{"compound": "intermetallic CaNi₃Pd₂", "space_group": "P6/mmm", "method": "DFT (r2SCAN)", "ΔHf [eV atom⁻¹]": -0.2}